Formula  Symmetry  System  Theory  Remark  Result
rhombohedral Bi1 Sb1 Se1 Te2  R3m  under 3 GPa  PBE+D3(BJ)  without LO-TO splitting  highest optical phonon frequency at Γ 178 1/cm
hexagonal Co1 Cu1  P-6m2  +0.8% (10-10) biaxial strain  vdW-DF  -  magnetic moment 0.8 μ_B/atom
tetragonal Ag1 Al1 Co1 Ti1  P4mm  -3.6% (001) biaxial strain  PBEsol  -  lowest optical phonon frequency at Γ (imaginary shown as negative) 97.41 1/cm
rhombohedral Al1 Cd1 In1 O4  R3m  under 7.5 GPa  PBEsol  -  mean atomic volume 12 Å³ per atom
orthorhombic Hf1 O8 Ti2 Zr1  Cmm2  -  r²SCAN  -  calculated VBM–CBM gap 2.7 eV
In2BSbAs2  Imm2  -2.25% biaxial strain in the (001) plane  PBEsol  -  maximum first-shell bond length around boron 2.062 angstrom; relative change in the (001) interplanar spacing 1.993 %
trigonal As2 Cd3 I2 Mn1  P3m1  +2% strain along [1-100], no Poisson relaxation  PBE  -  magnetic moment 0.6 μ_B/atom
Zr4HfO10  Immm  at 12 GPa  r²SCAN  -  mean atomic volume 10 Å³ per atom
hexagonal sodium telluride  P63/mmc  under 0.5 GPa  PBE  -  bulk modulus B 23 GPa
triclinic Ge1 La1 O7 Si1 Y1  P1  +3.6% (010) biaxial strain  MACE-MPA-0 (machine-learned potential)  -  ΔE vs. the undeformed cell 17.46 meV/atom; half-trace of the in-plane stress tensor (compression negative) 5.163 GPa
rhombohedral N5 Ti3 V2  R-3m  under 5 GPa  TPSS  doubtful  mean density of states in a window of roughly ±0.2 eV centred on EF 0.490 states/eV per atom
lautite (CuAsS)  Pnma  (010)-plane biaxial strain: +1%, cell clamped out of plane  r²SCAN  doubtful: the gap is so narrow that the bands may be crossed or inverted  calculated minimum direct band gap 0.290 eV